With r2SCAN+rVV10, we obtain for one Au adatom on strained W(110) (εxx = εyy = +3%) an adatom–W bond length (shortest) at the most stable site of 2.69 angstrom, a Δz from the clean surface's topmost atom, at the most stable binding site of 2.03 angstrom, an atoms-in-molecules (AIM) charge at the lowest-energy site of -0.59 e and an abs(ms) of the adatom from Hirshfeld partitioning, lowest-energy adsorption site of 0.00 Bohr magnetons.